Formula & Symmetry & Theory & Result \\
\hline
Na$_2$YSbO$_4$ & No. 10 & r2SCAN+D3(BJ) & direction-averaged hole mass m$_h$ (harmonic mean) 0.985 m_0 \\
W$_2$Mo & No. 123 & GGA-PBEsol & phonon-limited basal-plane resistivity at room temperature 5.726 μΩ·cm; e-ph resistivity at room temperature (I ∥ c) 5.866 μΩ·cm; electron-phonon coupling strength λ 0.319; electronic MFP λ$_e$ (T = 300 K) 14.61 nm \\